Simulation summary

formula  space group  theory  result
cubic ZnCu4Sc  F-43m  PET-OMat-S (machine-learned potential)  softest optical mode frequency at q = 0 (negative if unstable) 88.13 1/cm
MgZn2S3  P3m1  PET-OMAD-S (machine-learned potential)  softest optical mode frequency at q = 0 (negative if unstable) 37.45 1/cm
trigonal Ga6P2AsSb3  P3m1  r²SCAN  softest optical mode frequency at q = 0 (negative if unstable) 34.83 1/cm
rhombohedral Cu3Pt  R-3m  PET-OMat-S (machine-learned potential)  softest optical mode frequency at q = 0 (negative if unstable) 64.87 1/cm
rhombohedral YOH  R-3m  r2SCAN+D3(BJ)  softest optical mode frequency at q = 0 (negative if unstable) 133.6 1/cm; mean high-frequency relative permittivity 4.342; polarization-averaged long-wavelength refractive index 2.084; birefringence (ne − no) -0.056
tetragonal CuIr2Pt  P4/mmm  PET-OMat-S (machine-learned potential)  softest optical mode frequency at q = 0 (negative if unstable) 90.40 1/cm
trigonal TiCrSi3C5  P3m1  N12  softest optical mode frequency at q = 0 (negative if unstable) 81.96 1/cm
orthorhombic CuPdYLa  Amm2  MACE-MPA-0 (machine-learned potential)  softest optical mode frequency at q = 0 (negative if unstable) 76.27 1/cm